Simulation summary

1. fluorite-type PtAl2 (Fm-3m), (111) surface, 10.2 Å film: PBEsol+SOC (remark: doubtful: it includes the strain energy of another functional's geometry) surface energy σ 1.3 J/m²
2. MgZn2O3 (Cmc21): DFT-PBE CBM effective mass 0.24 m_0
3. rock salt SnP, bismuth incorporated on the tin sublattice, 1 of 16 replaced: DFT (r2SCAN) length of lattice vector a 5.570 Å, avg. dopant–NN distance (6 neighbors) 2.844 Å, lattice volume change on a per-atom basis 1.031 %
4. triclinic ordered Hf0.75Zr0.25O2 (P1): DFT-PBEsol B_0 218 GPa